{"compound": "AlAgZr", "system": "(001)-cut slab, about 11 Å thick (on the ordered crystal's own axes), with Au for the outermost Ag", "method": "HISS+SOC", "calculated energy gap [eV]": 0.0}
{"compound": "Pt2Fe", "system": "(10-10)-cut slab, about 15 Å thick", "method": "TM", "net magnetization [Bohr magnetons per atom]": 1.3}
{"compound": "Al5CoRu4", "space_group": "#123", "system": "(110) surface, 6.3 Å film", "method": "r2SCAN+rVV10", "work function [eV]": 4.9}
{"compound": "CuAu-ordered InCuS2", "system": "Ag-for-Cu substitution, 25% Ag", "method": "DFT-HSE06", "remark": "doubtful", "c-axis lattice parameter [Å]": 5.620, "change in cell volume per atom [%]": 3.514}